Calculated properties

thortveitite (scandium pyrosilicate) / PBEsol / minimum first-shell coordination distance d_min of Sc 2.078 Å / longest Sc bond length in the first coordination shell 2.175 Å
wolframite-type scandium orthotantalate in P2/c, monoclinic / PBE / minimum first-shell coordination distance d_min of Sc 2.092 Å / longest Sc bond length in the first coordination shell 2.191 Å
Sc2GeSiO7 in Cm / PBE / minimum first-shell coordination distance d_min of Sc 2.069 Å / longest Sc bond length in the first coordination shell 2.251 Å
Sc2InAlN4 in C2/m, monoclinic / PBE / minimum first-shell coordination distance d_min of Sc 2.179 Å / longest Sc bond length in the first coordination shell 2.333 Å
YSc2GaN4 in Cm, monoclinic / PBEsol / minimum first-shell coordination distance d_min of Sc 2.125 Å / longest Sc bond length in the first coordination shell 2.403 Å
ordered Sc0.5Ga0.5N in Cm, monoclinic / LDA / minimum first-shell coordination distance d_min of Sc 2.026 Å / longest Sc bond length in the first coordination shell 2.124 Å
cryolite-type sodium hexafluoroscandate / PBEsol / minimum first-shell coordination distance d_min of Sc 2.007 Å / longest Sc bond length in the first coordination shell 2.023 Å